First-principles data

## Al at the Mo Σ3 (111) symmetric tilt GB with [1-10] tilt axis (bcc), solute on the roomiest Mo site, 0.69 nm² of boundary per solute atom
r²SCAN results
remark: this method missed its lab check
impurity segregation energy with respect to the substitutional position in bulk Mo (negative = attractive): -0.24 eV